Compound	Case	Functional	Remark	Result
amorphous SiO2 of low density	reaction Si-O + H2 → Si-H + H-O of one molecule with one Si-O bond, at one 1.61 Å bond picked as typical, with the attacked Si bonded to 4 O, and the leaving O to 2 Si at an angle of 146° to the bond	PBE0-D3(BJ) on r²SCAN+rVV10 geometries	the glass is a bond-switching model	theoretical E_g (Γ point, unreacted cell without the molecule) 8.24 eV; theoretical zone-center band gap of the supercell with the intact molecule next to the reaction site 8.29 eV
hydrogenated amorphous silicon-carbon alloy (a-SiC:H) with 42 at.% H (model composition Si40C44H60)	reaction Si-CH3 + HBr → Si-Br + CH4 of one molecule with one Si-CH3 bond, at one 1.89 Å bond picked as typical, with the attacked Si bonded to 3 C and 1 Si, and the leaving C to 3 H and 1 Si at angles of 107°, 107° and 119° to the bond	PBE0-D3(BJ) on r²SCAN+rVV10 geometries	the glass is a bond-switching model	theoretical E_g (Γ point, unreacted cell without the molecule) 4.67 eV; theoretical zone-center band gap of the supercell with the intact molecule next to the reaction site 4.67 eV; theoretical HOMO–LUMO gap of the product cell at Γ 4.46 eV
Zn2SiO4 with an amorphous structure	reaction Zn-O + NH3 → Zn-NH2 + H-O of one molecule with one Zn-O bond, for one 1.94 Å bond chosen as representative, with 4 O around the Zn under attack and 1 Si plus 2 Zn around the leaving O, at 106° and 113° to the bond	PBE0-D3(BJ) on r²SCAN+rVV10 geometries	a learned potential made the glass	theoretical E_g (Γ point, unreacted cell without the molecule) 4.85 eV; theoretical zone-center band gap of the supercell with the intact molecule next to the reaction site 4.82 eV
GeO2 with an amorphous structure	reaction Ge-O + HBr → Ge-Br + H-O of one molecule with one Ge-O bond, one site picked for a low-lying product, d(Ge–O) = 1.74 Å, ∠Ge–O–Ge = 136°, attacked Ge bound to 4 O, leaving O to 2 Ge	PBE0-D3(BJ) on r²SCAN+rVV10 geometries	a learned potential made the glass; the attacked bond doesn't fully break	theoretical E_LUMO − E_HOMO at Γ for the TS cell 3.95 eV; theoretical HOMO–LUMO gap of the product cell at Γ 4.95 eV
GeSe with an amorphous structure	reaction Ge-Se + H2 → Ge-H + H-Se of one molecule with one Ge-Se bond, at a typical Ge–Se–Ge linkage of 109°, breaking bond 2.52 Å, target Ge bonded to 3 Se, leaving Se to 2 Ge	r²SCAN+rVV10	a learned potential made the glass	theoretical E_g (Γ point, unreacted cell without the molecule) 1.00 eV; theoretical zone-center band gap of the supercell with the intact molecule next to the reaction site 0.99 eV
ZnSnO3 with an amorphous structure	reaction Zn-O + H2 → Zn-H + H-O of one molecule with one Zn-O bond, single site chosen for a low-energy product: bond length 1.88 Å, Zn under attack bound to 4 O, departing O bound to 3 Zn with angles of 97° and 101° to that bond	PBE0-D3(BJ) on r²SCAN+rVV10 geometries	a learned potential made the glass; reducing the cations instead may be far more favourable; the molecule falls apart with no barrier	theoretical HOMO–LUMO gap of the product cell at Γ 3.40 eV
GeS2 with an amorphous structure	reaction Ge-S + HCl → Ge-Cl + H-S of one molecule with one Ge-S bond, one scissile bond of 2.15 Å selected for a low-lying transition state, with 3 S around the target Ge and 2 Ge around the leaving S, whose other bond is at 105° to it	PBE0-D3(BJ) on r²SCAN+rVV10 geometries	a learned potential made the glass; the molecule splits at another bond first	theoretical HOMO–LUMO gap of the product cell at Γ 3.57 eV
ZrO2 with an amorphous structure	reaction Zr-O + HBr → Zr-Br + H-O of one molecule with one Zr-O bond, at one representative 2.38 Å Zr–O bond, attacked Zr coordinated by 6 O, leaving O by 4 Zr at 86°, 92° and 92° to that bond	PBE0-D3(BJ) on r²SCAN+rVV10 geometries	a learned potential made the glass; the molecule falls apart with no barrier	theoretical HOMO–LUMO gap of the product cell at Γ 5.12 eV
amorphous SiO_x (x = 1.75) in a supercell of composition Si40O70	reaction Si-O + HBr → Si-Br + H-O of one molecule with one Si-O bond, at a typical Si–O–Si linkage of 127°, breaking bond 1.62 Å, target Si bonded to 4 O, leaving O to 2 Si	PBE0-D3(BJ) on r²SCAN+rVV10 geometries	the glass is a bond-switching model; the attacked bond doesn't fully break	theoretical E_LUMO − E_HOMO at Γ for the TS cell 6.38 eV; theoretical HOMO–LUMO gap of the product cell at Γ 6.53 eV
As2Se3 with an amorphous structure	reaction As-As + H2 → As-H + H-As of one molecule with one As-As bond, at one 2.54 Å bond picked for a low product, with the attacked As bonded to 2 Se and 1 As, and the leaving As to 2 Se and 1 As at angles of 84° and 114° to the bond	r²SCAN+rVV10	a learned potential made the glass	theoretical E_g (Γ point, unreacted cell without the molecule) 1.40 eV; theoretical zone-center band gap of the supercell with the intact molecule next to the reaction site 1.37 eV; theoretical HOMO–LUMO gap of the product cell at Γ 1.48 eV
a-Si:H with 10 at.% H (H12Si108 model)	reaction Si-H + HCl → Si-Cl + H2 of one molecule with one Si-H bond, a single Si–H bond, 1.5 Å, chosen for a low product, whose attacked Si has 1 H and 3 Si nearest neighbours and whose leaving H has 1 Si	r²SCAN+rVV10	a learned potential made the glass	theoretical E_g (Γ point, unreacted cell without the molecule) 1.17 eV; theoretical zone-center band gap of the supercell with the intact molecule next to the reaction site 1.17 eV; theoretical E_LUMO − E_HOMO at Γ for the TS cell 1.09 eV; theoretical HOMO–LUMO gap of the product cell at Γ 1.16 eV
Ta2O5 with an amorphous structure	reaction Ta-O + CH3OH → Ta-OCH3 + H-O of one molecule with one Ta-O bond, for one representative 2.11 Å Ta–O bond, attacked Ta coordinated by 6 O, leaving O by 3 Ta, at 104° and 127° to the breaking bond	PBE0-D3(BJ) on r²SCAN+rVV10 geometries	a learned potential made the glass; the attacked bond doesn't fully break	theoretical E_LUMO − E_HOMO at Γ for the TS cell 5.40 eV; theoretical HOMO–LUMO gap of the product cell at Γ 5.45 eV
LaAlO3 with an amorphous structure	reaction Al-O + CH3OH → Al-OCH3 + H-O of one molecule with one Al-O bond, Al–O scission at a site chosen as representative, 1.75 Å bond, target Al bound to 4 O, leaving-group O shared by 2 Al and 2 La at 85°, 121° and 126° to the cleaved bond	PBE0-D3(BJ) on r²SCAN+rVV10 geometries	a learned potential made the glass; the attacked bond doesn't fully break	theoretical HOMO–LUMO gap of the product cell at Γ 5.94 eV
amorphous organosilicate dielectric (SiCOH) averaging 0.33 methyl groups per silicon atom (simulated as Si30C10O55H30)	reaction Si-O + HBr → Si-Br + H-O of one molecule with one Si-O bond, for one representative 1.63 Å Si–O bond, attacked Si coordinated by 3 O and 1 C, leaving O by 2 Si, Si–O–Si angle 144°	r²SCAN+rVV10	the glass is a bond-switching model	theoretical E_g (Γ point, unreacted cell without the molecule) 6.27 eV; theoretical zone-center band gap of the supercell with the intact molecule next to the reaction site 5.86 eV
La2O3 with an amorphous structure	reaction La-O + CH3OH → La-OCH3 + H-O of one molecule with one La-O bond, single 2.36 Å bond chosen for low E_TS, 6 O around the attacked La and 4 La around the leaving O, whose other bonds make 98°, 102° and 103° with this one	PBE0-D3(BJ) on r²SCAN+rVV10 geometries	a learned potential made the glass	theoretical E_g (Γ point, unreacted cell without the molecule) 5.41 eV